We ran DFT (r2SCAN) on triclinic tetrasodium silicate (#2) (remark: without LO-TO splitting) and found that its top zone-centre optical mode is 940 cm^-1.
We ran DFT (r2SCAN) on monoclinic BaYAgO3 (barium yttrium silver oxide) (#11) (at 600 K) and found that its lattice thermal conductivity along the a axis is 1.4 W/m·K, its lattice thermal conductivity κ_l in the b direction is 1.8 W/m·K and its κ_L,c is 1.6 W/m·K.